Calculated properties

Sr3Pt4In4 (Immm)
functional: r2SCAN meta-GGA
electronic density of states N(EF) with SO coupling: 0.45 per eV per atom

cesium protactinium uranium telluride Cs3PaU2Te6 (C2/m, monoclinic)
functional: r2SCAN+rVV10
electronic density of states N(EF) with SO coupling: 0.35 per eV per atom

magnesium palladium telluride MgPd8Te2 (P-1, triclinic)
functional: r2SCAN meta-GGA
electronic density of states N(EF) with SO coupling: 0.39 per eV per atom

ordered Mg0.5Cd0.5Po (R3m, rhombohedral)
functional: r2SCAN+rVV10
electronic density of states N(EF) with SO coupling: 0.008 per eV per atom